Calculated properties

RPBE//rev-vdW-DF2 gives the reaction RhCp(CO)2(g) + 5/2 N2H4(g) → Rh(s) + 5 HCN(g) + 2 CO(g) + 5 H2(g) (remark: this method missed its lab check, putting depositions too far uphill) a reaction energy from total electronic energies of 5.82 eV, a reaction free energy ΔG(T = 200 °C, p$_i$ = 1 bar for each gas) of -1.40 eV, a reaction free energy ΔG(T = 300 °C, p$_i$ = 1 bar for each gas) of -2.59 eV and a reaction free energy ΔG(T = 400 °C, p$_i$ = 1 bar for each gas) of -3.79 eV.

r2SCAN gives an In atom (with a share of the trapped electrons; neighbours O at 2.16, 2.16, 2.21, 2.29 and 2.29 Å; nearest metal In at 2.96 Å; 1.89 Å from the defect) at an O vacancy (charge 0; the missing O was bonded to 2 In and 1 Ga; nearest metals In at 1.7 Å, In at 1.9 Å, Ga at 2.3 Å, In at 3.3 Å and In at 3.7 Å) in amorphous In-Ga-Zn-O (In:Ga:Zn = 3:1:2) (remark: such values missed their lab check, which had only other elements; a learned potential made the glass; it may ionize in a larger cell) a ¹¹⁵In C_Q of 146 MHz and a quadrupolar asymmetry parameter η$_Q$ of 0.12.